Simulation summary

PET-OMAD-S (machine-learned potential) run on rock-salt germanium(II) selenide (space group Fm-3m, #225) (remark: doubtful: it includes the strain energy of another functional's geometry) finished: heat of formation = -0.23 eV per atom [experiment: GeSe (Pnma): formation enthalpy -50.3 kJ/mol, or -0.26066 eV/atom (298.15 K)]
DFT (PBE) run on SnSi3 (space group Fmm2) finished: heat of formation = 0.19 eV per atom
DFT (PBE) run on HfN (space group P63mc) finished: heat of formation = -1.28 eV per atom [experiment: HfN (Fm-3m): formation enthalpy -369.2 kJ/mol (298.15 K)]
DFT (PBEsol) run on Ga3AsP2 (space group P3m1, #156) finished: heat of formation = -0.37 eV per atom
PET-MAD-S 1.6 (machine-learned potential) run on InScAl4N6 (space group P3m1, #156) finished: heat of formation = -1.35 eV per atom
DFT (PBEsol) run on BiAlS3 (space group R3c, #161) finished: heat of formation = -0.70 eV per atom
SevenNet-l3i5 (machine-learned potential) run on HfNbCr2Al2C2 (space group P3m1) finished: heat of formation = -0.33 eV per atom
PBE+D3(BJ) run on Ba3Pb2 (space group P4_32_12, #96) finished: heat of formation = -0.61 eV per atom
DFT (r2SCAN) run on Sr2RuPbO6 (space group I4/m, #87) (remark: doubtful: it includes the strain energy of another functional's geometry) finished: heat of formation = -1.95 eV per atom
DFT (PBE) run on delta-molybdenum mononitride (space group P6_3mc, #186) finished: heat of formation = -0.43 eV per atom [experiment: MoN (phase not stated): formation enthalpy -17 kcal/mol]
DFT (PBE) run on WPt3SSe7 (space group P3m1) (remark: doubtful: it includes the strain energy of another functional's geometry) finished: heat of formation = -0.31 eV per atom
DFT (r2SCAN) run on InAl2GaAs3Sb (space group P1), P1 order with 58% unlike pairs finished: heat of formation = -0.43 eV per atom
DFT (PBE) run on BaInAs (space group P3m1, #156) finished: heat of formation = -0.80 eV per atom
SevenNet-l3i5 (machine-learned potential) run on ordered Sc0.5Al0.5N (space group Cm, #8) finished: heat of formation = -1.49 eV per atom
DFT-LDA run on TaV5CN5 (space group P3m1, #156) (remark: doubtful: it includes the strain energy of another functional's geometry) finished: heat of formation = -1.20 eV per atom
DFT-LDA run on TiSiC2 (space group P3m1, #156) (remark: doubtful: it includes the strain energy of another functional's geometry) finished: heat of formation = -0.14 eV per atom